Calculated properties

the Ba2 S3(110) surface (space group #109) (8.3 Å thick film) was studied in HSE06, where its electron affinity equals 1.85 eV.

A nanosheet of 2H-WTe2 (1L) was studied in PBE, where its electron affinity equals 3.56 eV.

the ordered In0.5Al0.5P0.5As0.5(11-20) surface (space group #160) (8.2 Å thick film) was studied in PBEsol, where its electron affinity equals 4.03 eV.

A nanosheet of rhombohedral Bi2Se3 (1L) was studied in PBEsol+D3, where its electron affinity equals 5.09 eV.

A sheet of SnPbGe6S3Se5 was studied in HSE06 (remark: doubtful), where its electron affinity equals 3.49 eV.

Within PBE, the Bi1 O2 Rb1(001) surface (space group #15) (10.1 Å thick film) is found to have an electron affinity of 2.15 eV.

Within HSE06@PBE, the ordered Ge0.5Si0.5O2(010) surface (space group #9) (13.3 Å thick film) is found to have an electron affinity of 4.94 eV.

the As3 Ga1 In2(11-20) surface (space group #156) (8.4 Å thick film) was studied in PBEsol, where its electron affinity equals 4.00 eV.

Within PBE+D3(BJ), a V(Ge)^0 center (site 1 of 2) in a sheet of As1 Ge1 Se1 (24-site supercell) is found to have an electron affinity of 4.29 eV.

the hexagonal Na3Bi(0001) surface (space group #194) (4.8 Å thick film) was studied in PBEsol, where its electron affinity equals 2.60 eV.

the Al1 Na1 S1 Se1(11-20) surface (space group #160) (16.2 Å thick film) was studied in PBE, where its electron affinity equals 2.93 eV.

A nanosheet of rhombohedral Sb2Se3 (space group #166) (2L) was studied in r²SCAN+rVV10, where its electron affinity equals 4.88 eV. In the lab, Sb2Se3 (Pnma) shows an electron affinity of 4.15 eV.

Within PBEsol, the ordered Sc0.5Al0.5N(11-20) surface (space group #166) (9.1 Å thick film) is found to have an electron affinity of 2.95 eV.

Within HSE06@PBE, the CuPt-ordered Ga0.5Al0.5As(11-20) surface (10.1 Å thick film) is found to have an electron affinity of 4.07 eV.

Within PBE, the (11-20) surface of Y2ScAlN4 (space group R3m) (6.6 Å film) is found to have an electron affinity of 2.00 eV.

the rutile SnO2(100) surface (9.7 Å thick film) was studied in HSE06@PBE, where its electron affinity equals 6.51 eV. Experiment gives SnO2 (P42/mnm) an electron affinity of 4.8 eV.

The (110) surface of SnGe (space group F-43m) (10.8 Å film, hydrogen-capped) was studied in PBE, where its electron affinity equals 4.19 eV.

A nanosheet of Mo1 Se1 Te1 was studied in LDA (remark: doubtful), where its electron affinity equals 5.08 eV.

A V(H)^0 center in a sheet of H1 Li1 O1 (24-site supercell) was studied in PBE+D3(BJ) (remark: doubtful), where its electron affinity equals 4.26 eV.

The (11-20) surface of GaAlAsBi (space group R3m) (12.6 Å film) was studied in PBE+D4, where its electron affinity equals 3.99 eV.

Within LDA, the (001) surface of scheelite-type PbWO4 (space group I41/a) (11.9 Å film) is found to have an electron affinity of 4.53 eV.

Within PBE, the (100) surface of Pb3SSeTe (space group I4mm) (6.5 Å film) is found to have an electron affinity of 3.94 eV.

the β-Si3N4(0001) surface (7.3 Å thick film) was studied in PBEsol, where its electron affinity equals 3.98 eV. In the lab, Si3N4 (amorphous) shows an electron affinity of 2.1 eV.

Within PBEsol, the (001) surface plane of TiO2(B) (space group #12) (12.7 Å thick film) is found to have an electron affinity of 4.65 eV. As measured, TiO2 (rutile, P42/mnm) has an electron affinity of 3.9 eV (approximate).

the Ag1 Gd1 S2(11-20) surface (space group #160) (4.4 Å thick film) was studied in PBE, where its electron affinity equals 3.78 eV.

A neutral Te vacancy (site 2 of 6) in a sheet of ScBiSb2Te6 (20-atom cell) was studied in LDA (remark: doubtful), where its electron affinity equals 4.77 eV.

Within PBEsol, the (11-20) surface of RbTiPBr2 (space group P-6m2) (8.4 Å film) is found to have an electron affinity of 4.19 eV.

Within PW91, a (0001) thin film of Ba3 Ga1 N3 (thickness t ≈ 8 Å (ordered-cell indices), Sc substitution at the outermost Ga sites) is found to have an electron affinity of 1.99 eV.

the CuPt-ordered In0.5Ga0.5Sb(11-20) surface (4.5 Å thick film) was studied in LDA, where its electron affinity equals 3.99 eV.

The (001) surface of Ba2ZnO3 (space group C2/c) (18.7 Å film) was studied in revTPSS, where its electron affinity equals 1.45 eV.

Within LDA, the Al2 In1 O6 Sc1(010) surface (space group #14) (5.1 Å thick film) is found to have an electron affinity of 4.52 eV.

the ordered ZnS0.5Se0.5(11-20) surface (space group #160) (7.9 Å thick film) was studied in HSE06@PBE, where its electron affinity equals 3.51 eV.